Relaxed structures from a DFT study of S on O's site next to a vacancy of Zn in ZnO (P63mc)

They can include metastable forms, forms that only their symmetry keeps from distorting, and reference structures, such as a clean host or a free molecule. Many lattices were held, and may come from another functional. Learned potentials proposed many of the starting structures, and made any amorphous part.

A supercell with the defect (35 O, 1 S and 35 Zn atoms, charge -2), relaxed in r2SCAN:
71
Lattice="1.6177 -8.4059 -5.2115 -1.6177 8.4059 -5.2115 9.7063 0 -5.2115" pbc="T T T"
O 8.094 -0.905 -13.647
Zn 9.771 -1.835 -13.022
Zn 8.107 0.94 -12.987
O 9.476 -2.015 -11.161
O 8.014 6.486 -11.062
O 8.08 -4.714 -11.014
O 6.447 -1.858 -11.032
O 4.845 0.905 -11.041
O 8.01 0.966 -11.02
O 6.439 3.731 -11.031
Zn 6.504 -3.71 -10.411
Zn 9.72 -3.715 -10.414
Zn 4.836 -0.955 -10.396
Zn 8.127 -0.92 -10.439
Zn 3.236 1.851 -10.432
Zn 6.412 1.879 -10.383
Zn 4.835 4.704 -10.399
Zn 8.068 4.663 -10.414
O 1.616 -0.983 -8.66
O 3.23 -3.757 -8.461
O 8.056 -0.922 -8.452
O -0.005 1.863 -8.464
O 3.245 1.86 -8.458
O 8.084 4.66 -8.454
O 8.096 -6.537 -8.404
O 9.697 -3.768 -8.432
O 6.471 -3.713 -8.428
O 4.839 -0.912 -8.436
O 6.451 1.886 -8.412
O 1.632 4.625 -8.432
O 4.861 4.677 -8.417
Zn 9.679 -1.874 -7.87
Zn 1.619 0.856 -7.918
Zn 1.645 6.515 -7.866
Zn 6.474 -7.493 -7.802
Zn 8.071 -4.666 -7.793
Zn 1.612 -4.637 -7.789
Zn 4.843 -4.624 -7.767
Zn 3.163 -1.846 -7.814
Zn 6.44 -1.844 -7.788
Zn 4.84 0.934 -7.775
Zn 8.071 0.931 -7.807
Zn 0.002 3.721 -7.811
Zn 3.251 3.711 -7.8
Zn 6.488 3.76 -7.768
Zn 4.885 6.552 -7.785
O 3.453 -2.03 -5.952
O 3.239 -7.427 -5.841
O 1.614 -4.68 -5.818
O 4.887 -4.698 -5.804
O 6.499 -1.855 -5.822
O 4.926 0.937 -5.81
O 8.102 0.923 -5.833
O -0.022 3.728 -5.835
O 3.283 3.724 -5.824
O 1.687 6.46 -5.847
S 1.622 0.481 -5.688
Zn 0.004 7.435 -5.482
Zn 1.626 -6.544 -5.227
Zn 3.23 -3.735 -5.205
Zn 4.805 -0.943 -5.228
Zn 8.099 -0.936 -5.185
Zn -0.048 1.872 -5.172
Zn 3.295 1.87 -5.168
Zn 6.513 1.855 -5.164
Zn 1.629 4.624 -5.211
O 4.883 -0.938 -3.24
O -0.041 1.905 -3.179
O 3.281 1.917 -3.176
O 1.622 -0.951 -2.754
Zn 1.622 0.949 -2.675

A supercell with the defect (35 O, 1 S and 35 Zn atoms, charge -2), relaxed in HSE06:
71
Lattice="1.6177 -8.4059 -5.2115 -1.6177 8.4059 -5.2115 9.7063 0 -5.2115" pbc="T T T"
O 8.09 -0.906 -13.651
Zn 9.764 -1.838 -13.023
Zn 8.107 0.938 -12.991
O 9.475 -2.012 -11.161
O 8.016 6.488 -11.057
O 8.078 -4.713 -11.015
O 6.447 -1.86 -11.035
O 4.846 0.909 -11.039
O 8.012 0.965 -11.023
O 6.44 3.732 -11.034
Zn 6.501 -3.712 -10.413
Zn 9.718 -3.712 -10.418
Zn 4.84 -0.954 -10.4
Zn 8.126 -0.922 -10.439
Zn 3.236 1.852 -10.432
Zn 6.417 1.879 -10.386
Zn 4.836 4.701 -10.402
Zn 8.068 4.664 -10.414
O 1.616 -0.986 -8.649
O 3.231 -3.76 -8.459
O -0.005 1.863 -8.463
O 3.246 1.86 -8.457
O 8.084 4.657 -8.454
O 8.097 -6.538 -8.407
O 9.698 -3.767 -8.432
O 6.471 -3.715 -8.428
O 4.845 -0.912 -8.439
O 8.059 -0.924 -8.449
O 6.453 1.884 -8.413
O 1.631 4.628 -8.431
O 4.86 4.675 -8.417
Zn 9.682 -1.875 -7.864
Zn 1.619 0.855 -7.918
Zn 1.64 6.516 -7.859
Zn 6.477 -7.491 -7.801
Zn 8.074 -4.667 -7.798
Zn 1.613 -4.64 -7.79
Zn 4.844 -4.628 -7.77
Zn 3.172 -1.847 -7.814
Zn 6.443 -1.846 -7.79
Zn 4.841 0.932 -7.779
Zn 8.074 0.93 -7.807
Zn 0.002 3.72 -7.812
Zn 3.248 3.711 -7.802
Zn 6.487 3.757 -7.771
Zn 4.882 6.551 -7.79
O 3.454 -2.026 -5.951
O 3.239 -7.426 -5.838
O 1.613 -4.678 -5.817
O 4.885 -4.698 -5.805
O 6.498 -1.857 -5.822
O 4.924 0.937 -5.812
O 8.102 0.925 -5.832
O -0.022 3.729 -5.834
O 3.278 3.725 -5.824
O 1.684 6.465 -5.84
S 1.621 0.476 -5.685
Zn 0.002 7.438 -5.47
Zn 1.627 -6.542 -5.228
Zn 3.23 -3.73 -5.207
Zn 4.804 -0.942 -5.226
Zn 8.097 -0.935 -5.19
Zn -0.05 1.873 -5.172
Zn 3.296 1.87 -5.168
Zn 6.511 1.855 -5.17
Zn 1.628 4.628 -5.21
O 4.879 -0.938 -3.235
O -0.039 1.902 -3.179
O 3.282 1.914 -3.175
O 1.621 -0.952 -2.753
Zn 1.623 0.943 -2.676

A supercell with the defect (35 O, 1 S and 35 Zn atoms, charge -2), relaxed in PBEsol:
71
Lattice="1.6177 -8.4059 -5.2115 -1.6177 8.4059 -5.2115 9.7063 0 -5.2115" pbc="T T T"
O 8.094 -0.907 -13.651
Zn 9.769 -1.835 -13.019
Zn 8.107 0.939 -12.988
O 9.486 -2.005 -11.156
O 8.022 6.489 -11.062
O 8.079 -4.712 -11.017
O 6.448 -1.86 -11.036
O 4.845 0.907 -11.042
O 8.014 0.964 -11.021
O 6.44 3.733 -11.034
Zn 6.501 -3.713 -10.413
Zn 9.717 -3.711 -10.417
Zn 4.838 -0.955 -10.4
Zn 8.125 -0.922 -10.44
Zn 3.236 1.851 -10.43
Zn 6.416 1.88 -10.385
Zn 4.835 4.702 -10.402
Zn 8.069 4.664 -10.414
O 1.617 -0.98 -8.647
O 3.229 -3.754 -8.459
O 8.058 -0.923 -8.453
O -0.003 1.862 -8.463
O 3.242 1.859 -8.456
O 8.084 4.662 -8.454
O 8.097 -6.537 -8.407
O 9.697 -3.766 -8.434
O 6.47 -3.713 -8.43
O 4.842 -0.912 -8.439
O 6.451 1.885 -8.414
O 1.63 4.629 -8.434
O 4.859 4.676 -8.419
Zn 9.683 -1.873 -7.867
Zn 1.618 0.86 -7.898
Zn 1.641 6.518 -7.86
Zn 6.474 -7.489 -7.803
Zn 8.072 -4.666 -7.797
Zn 1.612 -4.638 -7.788
Zn 4.843 -4.625 -7.77
Zn 3.168 -1.845 -7.811
Zn 6.442 -1.844 -7.789
Zn 4.84 0.933 -7.776
Zn 8.074 0.932 -7.809
Zn 0.002 3.72 -7.811
Zn 3.248 3.712 -7.8
Zn 6.487 3.759 -7.771
Zn 4.884 6.552 -7.789
O 3.447 -2.02 -5.947
O 3.239 -7.428 -5.842
O 1.614 -4.677 -5.816
O 4.885 -4.698 -5.806
O 6.5 -1.855 -5.823
O 4.922 0.937 -5.812
O 8.103 0.925 -5.835
O -0.022 3.726 -5.835
O 3.278 3.723 -5.824
O 1.681 6.464 -5.844
S 1.621 0.458 -5.677
Zn 0.004 7.44 -5.459
Zn 1.627 -6.542 -5.225
Zn 3.231 -3.729 -5.206
Zn 4.807 -0.942 -5.226
Zn 8.102 -0.935 -5.189
Zn -0.037 1.868 -5.177
Zn 3.282 1.866 -5.174
Zn 6.511 1.854 -5.168
Zn 1.627 4.626 -5.209
O 4.881 -0.937 -3.239
O -0.038 1.904 -3.183
O 3.279 1.916 -3.18
O 1.622 -0.948 -2.78
Zn 1.623 0.948 -2.673

A supercell with the defect (35 O, 1 S and 35 Zn atoms, charge -2), relaxed in RPBE:
71
Lattice="1.6177 -8.4059 -5.2115 -1.6177 8.4059 -5.2115 9.7063 0 -5.2115" pbc="T T T"
O 8.11 -0.915 -13.643
Zn 9.788 -1.825 -12.993
Zn 8.111 0.937 -12.986
O 9.571 -1.97 -11.109
O 8.025 6.489 -11.09
O 8.089 -4.703 -11.01
O 6.463 -1.854 -11.026
O 4.845 0.908 -11.038
O 8.019 0.971 -11.018
O 6.436 3.74 -11.023
Zn 6.502 -3.713 -10.407
Zn 9.731 -3.71 -10.411
Zn 4.836 -0.958 -10.398
Zn 8.148 -0.918 -10.442
Zn 3.226 1.847 -10.432
Zn 6.416 1.882 -10.38
Zn 4.828 4.709 -10.394
Zn 8.075 4.667 -10.415
O 1.616 -0.968 -8.663
O 3.227 -3.733 -8.456
O 8.048 -0.92 -8.453
O 0.007 1.855 -8.46
O 3.234 1.858 -8.455
O 8.099 -6.539 -8.401
O 9.697 -3.779 -8.428
O 6.467 -3.709 -8.423
O 4.826 -0.917 -8.431
O 6.449 1.89 -8.406
O 1.632 4.62 -8.43
O 4.86 4.679 -8.411
O 8.085 4.68 -8.45
Zn 9.687 -1.872 -7.904
Zn 1.62 0.859 -7.862
Zn 1.637 6.521 -7.896
Zn 6.469 -7.485 -7.803
Zn 8.066 -4.666 -7.788
Zn 1.613 -4.634 -7.792
Zn 4.836 -4.619 -7.769
Zn 3.148 -1.831 -7.786
Zn 6.437 -1.839 -7.784
Zn 4.836 0.935 -7.774
Zn 8.076 0.935 -7.81
Zn 0.003 3.716 -7.808
Zn 3.251 3.711 -7.796
Zn 6.493 3.765 -7.768
Zn 4.888 6.557 -7.785
O 3.242 -7.442 -5.876
O 3.362 -1.986 -5.902
O 1.681 6.469 -5.872
O 1.614 -4.694 -5.818
O 4.875 -4.691 -5.8
O 6.48 -1.845 -5.814
O 4.916 0.948 -5.807
O 8.101 0.918 -5.831
O -0.015 3.719 -5.829
O 3.276 3.721 -5.818
S 1.624 0.399 -5.657
Zn 0.004 7.434 -5.464
Zn 1.637 -6.561 -5.226
Zn 3.218 -3.728 -5.203
Zn 4.78 -0.934 -5.228
Zn 8.105 -0.945 -5.186
Zn -0.006 1.852 -5.192
Zn 3.251 1.855 -5.187
Zn 6.513 1.857 -5.163
Zn 1.627 4.636 -5.211
O 4.89 -0.933 -3.239
O -0.04 1.911 -3.193
O 3.278 1.927 -3.187
O 1.622 -0.955 -2.901
Zn 1.622 0.939 -2.707
